According to Boltzmann equation in r2SCAN+rVV10, Fe(OH)F (space group R3m) (temperature: 300) has a mean relative phonon linewidth at room temperature (dispersion-corrected r2SCAN) of 7.6 % and a r2SCAN BTE coherent share of κ_lat at room temperature of 8.18 %.